Computed values

Within HSE06+D3, monoclinic AgHg2Te2I (Cm) is found to have an energy of formation of -0.20 eV per atom.
Within r²SCAN, MnAlSi (I4mm) is found to have an energy of formation of -0.29 eV per atom.